DFT results

| Compound | Symmetry | Method | Remark | Calculated band gap [eV] | expt. |
|---|---|---|---|---|---|
| Ba<sub>2</sub>CaZnO<sub>4</sub> | Cmmm | GW (G0W0 from r²SCAN) | - | 2.50 | - |
| Ti<sub>2</sub>Ge | P4/nmm | DFT (r2SCAN) | - | 0.00 | - |
| alpha-molybdenum monoboride | - | vdW-DF3-opt1 | - | 0.00 | band gap = 0 eV (α, metallic, no gap) |
| HfScCo | Ima2 | SCAN+rVV10 | - | 0.00 | - |
| BaSrAl4S4Se4 | C222 | hybrid DFT (HSE06) | - | 4.36 | - |
| CaGa<sub>2</sub>SiN<sub>4</sub> | I-42m | hybrid DFT (HSE06) | - | 3.11 | - |
| TiNiCo<sub>4</sub> | F-43m | DFT (r2SCAN) | doubtful | 0.00 | - |
| Sr<sub>2</sub>CaIn<sub>3</sub>Bi<sub>6</sub> | C2/m | WC | - | 0.00 | - |